Relaxed structures from a DFT study of atomic I adsorbed on Si-terminated tetragonal MoSi2(112) precovered with 14.5 F per nm²

They can include metastable forms and reference structures, such as a clean host or a free molecule. Learned potentials proposed many of the starting structures, and made any amorphous part.

A slab (F18IMo24Si60), relaxed in rev-vdW-DF2 with the first 48 atoms held:
103
Lattice="12.8556 0 0 -3.222 9.6417 0 0 0 25" pbc="T T F"
Si 3.178 3.18 6
Si 9.606 3.18 6
Si -0.039 6.394 6
Si 6.389 6.394 6
Si 3.172 9.608 6
Si 9.6 9.608 6
Si 5.609 2.397 6.673
Si 12.036 2.397 6.673
Si 2.392 5.611 6.673
Si 8.82 5.611 6.673
Si -0.825 8.825 6.673
Si 5.603 8.825 6.673
Mo 1.581 1.583 7.321
Mo 8.009 1.583 7.321
Mo 4.793 4.797 7.321
Mo 11.22 4.797 7.321
Mo 1.576 8.011 7.321
Mo 8.004 8.011 7.321
Si 3.982 0.769 7.968
Si 10.41 0.769 7.968
Si 0.765 3.983 7.968
Si 7.193 3.983 7.968
Si 3.977 7.197 7.968
Si 10.404 7.197 7.968
Si 3.196 3.199 8.641
Si 9.624 3.199 8.641
Si -0.02 6.413 8.641
Si 6.407 6.413 8.641
Si 3.191 9.627 8.641
Si 9.619 9.627 8.641
Mo 5.597 2.385 9.289
Mo 12.024 2.385 9.289
Mo 2.38 5.599 9.289
Mo 8.808 5.599 9.289
Mo -0.836 8.813 9.289
Mo 5.591 8.813 9.289
Si 1.57 1.571 9.937
Si 7.997 1.571 9.937
Si 4.781 4.785 9.937
Si 11.209 4.785 9.937
Si 1.564 7.999 9.937
Si 7.992 7.999 9.937
Si 4 0.787 10.609
Si 10.428 0.787 10.609
Si 0.784 4.001 10.609
Si 7.212 4.001 10.609
Si 3.995 7.215 10.609
Si 10.423 7.215 10.609
Mo 3.189 3.182 11.213
Mo 9.596 3.187 11.235
Mo -0.025 6.388 11.214
Mo 6.378 6.386 11.226
Mo 3.165 9.598 11.237
Mo 9.609 9.631 11.271
Si 5.587 2.307 11.926
Si 2.375 5.556 11.899
Si 11.971 2.408 12.019
Si -0.855 8.823 11.987
Si 8.765 5.574 12.05
Si 5.537 8.76 12.052
Si 4.777 4.777 12.399
Si 8.028 1.592 12.453
Si 1.665 1.651 12.513
Si -1.594 4.837 12.501
Si 1.559 7.972 12.545
Si 7.986 8.013 12.472
Mo 0.814 4.01 13.131
Mo 4.049 0.76 13.195
Mo 10.414 0.839 13.219
Mo 3.977 7.139 13.247
Mo -2.393 7.247 13.196
Mo 7.147 3.997 13.255
Si -0.043 6.332 13.745
Si 9.409 9.44 13.806
Si 2.923 3.001 14.194
Si 5.419 2.553 14.492
Si 8.821 2.626 14.471
Si 5.456 5.519 14.523
Si 2.561 9.034 14.463
Si 2.306 5.698 14.582
F 0.624 0.812 14.825
Si 11.445 2.24 15.041
F -0.043 3.208 15.029
F 9.668 6.054 14.979
F 6.429 9.279 15.031
Si 8.117 5.413 15.091
Si 5.035 8.375 15.077
F -0.299 9.437 15.131
F 10.474 3.639 15.245
F 7.263 0.216 15.256
F 7.426 6.896 15.334
Si -1.352 8.176 15.374
F 2.595 2.494 15.709
F 2.022 8.645 15.935
F 8.608 2.155 15.997
F 5.525 2.352 16.086
F 5.292 5.245 16.102
F -0.485 7.141 16.264
F 11.49 1.67 16.521
F -2.383 8.624 16.516
F 8.187 4.852 16.579
F 5.037 7.969 16.612
I 2.126 5.461 17.012

A slab (F18IMo24Si60), relaxed in rev-vdW-DF2 with the first 48 atoms held:
103
Lattice="12.8556 0 0 -3.222 9.6417 0 0 0 25" pbc="T T F"
Si 3.178 3.18 6
Si 9.606 3.18 6
Si -0.039 6.394 6
Si 6.389 6.394 6
Si 3.172 9.608 6
Si 9.6 9.608 6
Si 5.609 2.397 6.673
Si 12.036 2.397 6.673
Si 2.392 5.611 6.673
Si 8.82 5.611 6.673
Si -0.825 8.825 6.673
Si 5.603 8.825 6.673
Mo 1.581 1.583 7.321
Mo 8.009 1.583 7.321
Mo 4.793 4.797 7.321
Mo 11.22 4.797 7.321
Mo 1.576 8.011 7.321
Mo 8.004 8.011 7.321
Si 3.982 0.769 7.968
Si 10.41 0.769 7.968
Si 0.765 3.983 7.968
Si 7.193 3.983 7.968
Si 3.977 7.197 7.968
Si 10.404 7.197 7.968
Si 3.196 3.199 8.641
Si 9.624 3.199 8.641
Si -0.02 6.413 8.641
Si 6.407 6.413 8.641
Si 3.191 9.627 8.641
Si 9.619 9.627 8.641
Mo 5.597 2.385 9.289
Mo 12.024 2.385 9.289
Mo 2.38 5.599 9.289
Mo 8.808 5.599 9.289
Mo -0.836 8.813 9.289
Mo 5.591 8.813 9.289
Si 1.57 1.571 9.937
Si 7.997 1.571 9.937
Si 4.781 4.785 9.937
Si 11.209 4.785 9.937
Si 1.564 7.999 9.937
Si 7.992 7.999 9.937
Si 4 0.787 10.609
Si 10.428 0.787 10.609
Si 0.784 4.001 10.609
Si 7.212 4.001 10.609
Si 3.995 7.215 10.609
Si 10.423 7.215 10.609
Mo 3.189 3.18 11.22
Mo 9.591 3.18 11.231
Mo 6.378 6.393 11.212
Mo 3.174 9.597 11.231
Mo -0.018 6.401 11.276
Mo 9.611 9.626 11.29
Si 5.586 2.311 11.927
Si 2.364 5.559 11.93
Si 11.982 2.39 12.032
Si 8.725 5.566 12.033
Si -0.842 8.823 11.999
Si 5.535 8.748 12.064
Si 4.814 4.799 12.34
Si 8.015 1.587 12.443
Si 1.658 1.634 12.522
Si 11.186 4.775 12.454
Si 1.627 8.005 12.49
Si 7.963 8.018 12.476
Mo 4.063 0.772 13.186
Mo 10.403 0.855 13.23
Mo 0.826 4.01 13.156
Mo 10.428 7.231 13.168
Mo 7.122 3.981 13.262
Mo 3.968 7.115 13.268
Si -0.244 6.117 13.791
Si 9.362 9.425 13.826
Si 2.986 2.953 14.244
Si 2.598 9.032 14.445
Si 5.441 2.526 14.527
Si 8.777 2.607 14.46
Si 5.261 5.287 14.621
Si 2.584 5.374 14.602
F 9.612 6.087 14.944
F 0.028 3.052 15.041
F 6.447 9.287 15.042
F 0.531 0.478 15.124
Si 11.403 2.275 15.081
Si 8.058 5.446 15.082
Si -1.245 8.256 15.096
Si 5.073 8.343 15.085
F -0.228 9.549 15.081
F 7.304 0.211 15.219
F 10.589 3.719 15.308
F 7.382 6.927 15.302
F 0.122 7.104 15.335
F 2.559 2.395 15.716
F 2.067 8.7 15.936
F 8.625 2.196 16.011
F 5.56 2.292 16.116
F 5.358 5.233 16.231
F 11.413 1.657 16.545
F 8.168 4.895 16.573
F 5.057 7.974 16.628
F -1.767 8.137 16.588
I 2.187 5.366 17.037

A slab (F18IMo24Si60), relaxed in rev-vdW-DF2 with the first 48 atoms held:
103
Lattice="12.8556 0 0 -3.222 9.6417 0 0 0 25" pbc="T T F"
Si 3.178 3.18 6
Si 9.606 3.18 6
Si -0.039 6.394 6
Si 6.389 6.394 6
Si 3.172 9.608 6
Si 9.6 9.608 6
Si 5.609 2.397 6.673
Si 12.036 2.397 6.673
Si 2.392 5.611 6.673
Si 8.82 5.611 6.673
Si -0.825 8.825 6.673
Si 5.603 8.825 6.673
Mo 1.581 1.583 7.321
Mo 8.009 1.583 7.321
Mo 4.793 4.797 7.321
Mo 11.22 4.797 7.321
Mo 1.576 8.011 7.321
Mo 8.004 8.011 7.321
Si 3.982 0.769 7.968
Si 10.41 0.769 7.968
Si 0.765 3.983 7.968
Si 7.193 3.983 7.968
Si 3.977 7.197 7.968
Si 10.404 7.197 7.968
Si 3.196 3.199 8.641
Si 9.624 3.199 8.641
Si -0.02 6.413 8.641
Si 6.407 6.413 8.641
Si 3.191 9.627 8.641
Si 9.619 9.627 8.641
Mo 5.597 2.385 9.289
Mo 12.024 2.385 9.289
Mo 2.38 5.599 9.289
Mo 8.808 5.599 9.289
Mo -0.836 8.813 9.289
Mo 5.591 8.813 9.289
Si 1.57 1.571 9.937
Si 7.997 1.571 9.937
Si 4.781 4.785 9.937
Si 11.209 4.785 9.937
Si 1.564 7.999 9.937
Si 7.992 7.999 9.937
Si 4 0.787 10.609
Si 10.428 0.787 10.609
Si 0.784 4.001 10.609
Si 7.212 4.001 10.609
Si 3.995 7.215 10.609
Si 10.423 7.215 10.609
Mo 3.182 3.173 11.228
Mo 9.598 3.186 11.234
Mo -0.022 6.394 11.214
Mo 6.393 6.397 11.232
Mo 3.17 9.602 11.242
Mo 9.588 9.611 11.193
Si 2.392 5.54 11.922
Si -0.849 8.823 11.947
Si 5.559 2.327 11.956
Si 11.973 2.427 11.995
Si 8.775 5.586 12.049
Si 5.552 8.774 12.042
Si 4.812 4.804 12.395
Si 8.026 1.597 12.454
Si -1.581 4.852 12.503
Si 1.557 7.979 12.529
Si 8.048 8.062 12.506
Si 1.541 1.542 12.594
Mo 0.836 4.011 13.139
Mo 4.04 0.777 13.208
Mo 10.432 0.857 13.208
Mo 3.994 7.157 13.243
Mo -2.382 7.262 13.177
Mo 7.163 4.006 13.264
Si 9.562 9.604 13.72
Si -0.079 6.384 13.759
Si 2.739 2.748 14.325
Si 2.579 9.054 14.429
Si 8.854 2.637 14.467
Si 5.577 5.659 14.48
Si 5.514 2.476 14.588
Si 2.153 5.86 14.557
Si 11.457 2.215 15.045
F -0.02 3.138 15.044
F 9.713 6.057 14.977
F 6.472 9.27 15.001
F 4.07 3.657 15.091
Si 8.169 5.409 15.089
Si 5.049 8.406 15.069
F -0.246 9.461 15.083
F 7.316 0.248 15.201
F 10.518 3.633 15.262
F 7.492 6.915 15.286
Si -1.464 8.366 15.332
F 2.247 2.206 15.768
F 2.061 8.707 15.92
F 8.652 2.168 15.995
F 5.762 2.154 16.143
F 5.452 5.454 16.076
F -2.472 9.183 16.296
F -0.848 7.345 16.408
F 11.501 1.607 16.509
F 8.235 4.88 16.588
F 5.044 8.047 16.614
I 1.977 5.56 16.985

A slab (F18Mo24Si60), relaxed in rev-vdW-DF2 with the first 48 atoms held:
102
Lattice="12.8556 0 0 -3.222 9.6417 0 0 0 25" pbc="T T F"
Si 3.178 3.18 6
Si 9.606 3.18 6
Si -0.039 6.394 6
Si 6.389 6.394 6
Si 3.172 9.608 6
Si 9.6 9.608 6
Si 5.609 2.397 6.673
Si 12.036 2.397 6.673
Si 2.392 5.611 6.673
Si 8.82 5.611 6.673
Si -0.825 8.825 6.673
Si 5.603 8.825 6.673
Mo 1.581 1.583 7.321
Mo 8.009 1.583 7.321
Mo 4.793 4.797 7.321
Mo 11.22 4.797 7.321
Mo 1.576 8.011 7.321
Mo 8.004 8.011 7.321
Si 3.982 0.769 7.968
Si 10.41 0.769 7.968
Si 0.765 3.983 7.968
Si 7.193 3.983 7.968
Si 3.977 7.197 7.968
Si 10.404 7.197 7.968
Si 3.196 3.199 8.641
Si 9.624 3.199 8.641
Si -0.02 6.413 8.641
Si 6.407 6.413 8.641
Si 3.191 9.627 8.641
Si 9.619 9.627 8.641
Mo 5.597 2.385 9.289
Mo 12.024 2.385 9.289
Mo 2.38 5.599 9.289
Mo 8.808 5.599 9.289
Mo -0.836 8.813 9.289
Mo 5.591 8.813 9.289
Si 1.57 1.571 9.937
Si 7.997 1.571 9.937
Si 4.781 4.785 9.937
Si 11.209 4.785 9.937
Si 1.564 7.999 9.937
Si 7.992 7.999 9.937
Si 4 0.787 10.609
Si 10.428 0.787 10.609
Si 0.784 4.001 10.609
Si 7.212 4.001 10.609
Si 3.995 7.215 10.609
Si 10.423 7.215 10.609
Mo 3.192 3.176 11.234
Mo 9.591 3.182 11.245
Mo 6.375 6.388 11.224
Mo 3.177 9.598 11.237
Mo -0.016 6.406 11.296
Mo 9.609 9.62 11.291
Si 2.344 5.591 11.844
Si 5.588 2.31 11.914
Si 11.972 2.396 12.008
Si 8.745 5.558 12.033
Si -0.835 8.817 11.995
Si 5.543 8.76 12.032
Si 8.008 1.581 12.439
Si 4.822 4.767 12.358
Si 1.651 1.62 12.525
Si 11.21 4.791 12.488
Si 1.621 8.007 12.495
Si 7.954 7.984 12.462
Mo 0.816 3.994 13.135
Mo 4.072 0.77 13.196
Mo 10.403 0.867 13.24
Mo -2.41 7.237 13.188
Mo 7.126 3.985 13.281
Mo 3.991 7.137 13.269
Si 9.301 9.398 13.787
Si -0.215 6.135 13.893
Si 2.977 2.88 14.246
Si 2.711 5.244 14.232
Si 2.599 9.012 14.446
Si 5.477 2.493 14.525
Si 8.769 2.587 14.454
Si 5.359 5.387 14.601
F 0.057 2.973 15.02
F 9.635 6.08 14.974
Si 11.395 2.284 15.09
Si 8.095 5.423 15.102
Si 5.069 8.368 15.104
Si -1.458 8.494 15.102
F 6.453 9.288 15.055
F -0.144 9.484 15.11
F 0.694 0.319 15.245
F 7.304 0.211 15.267
F 7.393 6.895 15.348
F 10.665 3.737 15.391
F 0.327 6.7 15.352
F 2.556 2.504 15.777
F 2.093 8.606 15.924
F 8.648 2.196 16.014
F 5.561 2.296 16.12
F 5.214 5.225 16.199
F 11.45 1.587 16.52
F 8.174 4.862 16.589
F -1.644 8.038 16.606
F 5.066 7.96 16.637
